Calculated properties

Q: What does r2SCAN give for NaLi3H4Se4 in P2, no. 3?
A: The bulk modulus is 17 GPa.

Task: estimate the LDA result for the (100) surface of Sr-Ni compound Sr2Ni3 in Immm, no. 71 (film 8.4 angstroms in thickness).
Answer: work function 2.89 eV

Q: What does HSE06 give for MoN in Pm-3m?
A: The density of states within about 0.4 eV of the Fermi level is 0.275 states/eV per atom.

Task: estimate the r2SCAN+rVV10 result for the (11-20) surface of cobalt platinum germanide (CoPtGe4) in R-3m, no. 166 (film 8.1 angstroms in thickness).
Answer: surface energy 1.28 J/m2